Simulation summary

With r2SCAN+rVV10, we obtain for the reaction Si2H6(g) → SiH3* + SiH3* (dissociative adsorption; SiH3 goes to the N atom and SiH3 to the In atom) at two bonded surface atoms (bare In and bare N) on clean (10$\bar{1}$0) surface of InN (1.61 nm² cell) a length of the new Si-N bond in the product of 1.72 Å and a length of the new Si-In bond in the product of 2.58 Å.
Calculations on the reaction O-SiMeCl2* + NH3 → O-SiMeCl(NH2)* + HCl (co-reactant's ligand exchange; following O-H* + SiMeCl3 → O-SiMeCl2* + HCl; the grafted Si is bonded to one O of the surface) on (101) surface of α-cristobalite SiO$_2$ with 4.9 Q³ silanols per nm² (1.63 nm² cell) with r2SCAN+rVV10 yield a length of the new Si-N bond in the product of 1.72 Å and a length of the new H-O bond in the product of 0.99 Å.